FeCo2 (space group R3m), +3% biaxial strain in the (10-10) plane, other dimensions held
functional: DFT (PBEsol)
mean NN distance: 2.420 angstrom
shortest center-to-vertex distance in the Fe coordination polyhedron: 2.304 angstrom
maximum distance from Fe to its first-shell neighbors: 2.877 angstrom